Calculated properties

Formula & Space group & Theory & Result & lab value \\
\hline
hexagonal TiCoGe & P$\bar{6}$2m & r2SCAN & density of states within about 0.2 eV of the Fermi level 0.593 states/eV per atom; spin polarisation near the Fermi level 11.33 %; largest spin moment on one atom 0.670 μB & - \\
tetragonal V$_2$H & I4$_1$/amd & r2SCAN & volume 9.5 Å³ per atom & - \\
tetragonal Mg$_3$Cu$_2$Tl & P4/mmm & HSE06 & density of states within about 0.2 eV of the Fermi level 0.285 states/eV per atom & - \\
rhombohedral SrAg$_2$Au & R3m & r2SCAN & density of states within about 0.2 eV of the Fermi level 0.309 states/eV per atom; mean Fermi velocity 7.998 10⁵ m/s; Drude plasma energy (mean over directions) 5.002 eV; Drude plasma energy (in the basal plane) 5.572 eV; Drude plasma energy (along c) 3.604 eV; resistivity times mean free path, ρλ (mean over directions) 18.02 10⁻¹⁶ Ω m² & - \\
trigonal NiAu$_3$In$_2$ & P$\bar{3}$m1 & HISS & lowest optical phonon at the zone centre (negative if imaginary) 25.66 cm⁻¹ & - \\
tetragonal Al$_3$NiPt$_4$ & I4/mmm & HSEsol & volume 13.6 Å³ per atom & - \\
rhombohedral NaYIn$_2$Cl$_6$ & R3 & PET-MAD-S 1.6 (machine-learned potential) & formation energy -1.88 eV per atom & - \\
zinc-blende CdS & F-43m & PBEsol & mean lattice thermal conductivity at 300 K 15.65 W/(m K); mean lattice thermal conductivity at 300 K with a single isotope of each element 16.53 W/(m K) & CdS (hexagonal, P63mc): thermal conductivity = 15.9 W/(m K) (single crystal, 298 K) \\